{"formula": "In5ON4", "sg": "P-3m1", "xc": "Meep, on r²SCAN", "wire-grid PER at 193 nm [dB]": 30.1, "wire-grid polarizer transmittance at 193 nm [%]": 29}
{"formula": "PdGe2O6", "sg": "Pnnm", "xc": "r²SCAN", "aa component of the lattice thermal conductivity tensor at room temperature (BTE with r2SCAN force constants) [W/m-K]": 13.31, "b-axis lattice thermal conductivity at room temperature from the Boltzmann transport equation with r2SCAN [W/m-K]": 15.23, "lattice thermal conductivity along [001] at room temperature obtained by solving the BTE with r2SCAN force constants [W/m-K]": 31.95, "phonon mean free path at which the normalized cumulative κL reaches 0.5 (BTE with r2SCAN, T = 300 K) [nm]": 48.9, "r2SCAN-BTE orientationally averaged lattice thermal conductivity at room temperature in the isotopically pure limit [W/m-K]": 20.70, "fractional four-phonon contribution to the inverse lifetime of heat-carrying phonons at room temperature from Boltzmann transport theory at the r2SCAN level [%]": 14.1}
{"formula": "Ba6ZrO8", "sg": "Fm-3m", "xc": "r²SCAN+rVV10", "magnetization M [Bohr magnetons per atom]": 0.00}
{"formula": "TiNb2Ga", "sg": "Ama2", "xc": "r²SCAN", "crystallographic density Dx [g/cm3]": 7.46, "cohesion energy [eV/atom]": 5.35, "electronic DOS g(EF) [per eV per atom]": 1.182}
{"formula": "Na5AgP6O18", "sg": "P1", "xc": "r²SCAN+rVV10", "crystallographic density Dx [g/cm3]": 3.07, "E_hull (compound itself excluded from the hull) [meV atom⁻¹]": 5, "cohesion energy [eV/atom]": 5.03}
{"formula": "Mg2ZnV2O8", "sg": "I-4", "xc": "HSE", "ΔHf [eV/atom]": -2.45}
{"formula": "Mg3Nb6O11", "sg": "P-3m1", "case": "(02-21) face", "xc": "r²SCAN+rVV10", "remark": "may be polar", "γ_surf [J/m2]": 2.12}
{"formula": "TlBaO3", "sg": "Imma", "xc": "r²SCAN, Reuss's bound at 300 K", "r2SCAN-calculated K_Reuss at room temperature [GPa]": 96.6}
{"formula": "CdAlGe3Si3AsS", "sg": "Cm", "case": "(71-2) face", "xc": "r²SCAN", "γ_surf [J/m2]": 1.02}
{"formula": "Li2AgTaTe4", "sg": "P2/m", "xc": "HSE", "calculated Eg [eV]": 0.00}
{"formula": "cubic SrCuO3", "case": "(100) face", "xc": "r²SCAN", "E_vac − EF [eV]": 5.82}
{"formula": "chalcopyrite CuGaTe2", "sg": "I-42d", "case": "carriers: holes", "xc": "a model fitted to full electron-phonon transport (PBEsol, on bands fitted to HSE06's, with spin-orbit coupling)", "maximum p-type power factor (direction-averaged, from a model fitted to full matrix elements) [μW/(cm K²)]": 36}
{"formula": "Pt2CuAl6", "sg": "P-3m1", "xc": "r²SCAN", "magnetization M [Bohr magnetons per atom]": 0.00}
{"formula": "SrTe3O8", "sg": "P4_2/m", "xc": "r²SCAN", "ΔHf [eV/atom]": -1.56}
{"formula": "CaNbO2F", "sg": "Pbcm", "xc": "r²SCAN", "volume [Å³/atom]": 12.7}
{"formula": "SrMgZnTeO6", "sg": "P-3", "xc": "HSE", "calculated direct band gap [eV]": 4.49}
{"formula": "Na2Sn2S3", "sg": "Cm", "xc": "DD-r²SCANH with spin-orbit coupling", "calculated Eg [eV]": 2.29}
{"formula": "ScSi3C3", "sg": "C2/m", "xc": "r²SCAN", "volume [Å³/atom]": 12.1}
{"formula": "Pt3Ge2", "sg": "Pnma", "xc": "r²SCAN, intrinsic part, bands filled at 300 K", "collinear spin Hall conductivity from r2SCAN with spins parallel to the spin current [ħ/e S/cm]": 165, "spin Hall conductivity (r2SCAN) [ħ/e S/cm]": 366}
{"formula": "Zr2BeGeTe", "sg": "Pmmn", "xc": "r²SCAN+rVV10", "magnetization M [Bohr magnetons per atom]": 0.00}
{"formula": "Cs8Ta6O19", "sg": "I4/m", "xc": "r²SCAN", "ΔHf [eV/atom]": -2.77}
{"formula": "Mg3B4O", "sg": "R-3m", "case": "(01-18) face", "xc": "r²SCAN", "γ_surf [J/m2]": 1.62}
{"formula": "wulfenite (PbMoO4)", "sg": "I4_1/a", "xc": "r²SCAN with independent particles and HSE06's gap, at 589 nm", "birefringence at 589 nm (if below the direct band gap)": 0.107, "refractive index n at 589 nm (below the direct band gap)": 2.36}
{"formula": "NaMg3NbAs4", "sg": "P-43m", "xc": "r²SCAN", "volume [Å³/atom]": 27.9}